Simulation summary

compound	system	theory	remark	isotropic ⁷³Ge hyperfine constant [MHz]	anisotropic ⁷³Ge hyperfine coupling constant b (A∥ = a + 2b) [MHz]
α-Ge	substitutional Ag, at the measured lattice, charge -2, spin 1/2, about Cs symmetry, nucleus: Ge with 3 Ge at 2.43 to 2.45 Å and 1 Ag at 2.48 Å, with the most spin	HSE06	probably depends on the cell's size; sensitive to the k-mesh; the isotropic part lacks core polarization	-89.2	-12.5
tetragonal GeO2	substitutional Sb impurity at the Ge site complexed with a Ge-site vacancy, charge -2, spin 1/2, about C1 symmetry, nucleus: Ge with 6 O at 1.85 to 1.91 Å, 1.91 Å from the atom with the most spin	PBEsol on HSE06 geometries	the isotropic part lacks core polarization	10.9	-0.14
zinc-blende SiGe	substitutional Ni impurity at the Si site, an ordered alloy, charge -2, spin 1, about C3v symmetry, nucleus: Ge with 4 Si at 2.40 to 2.41 Å, 6.05 Å from the atom with the most spin, mean of 6 alike	HSE06	the isotropic part lacks core polarization	-4.65	-0.47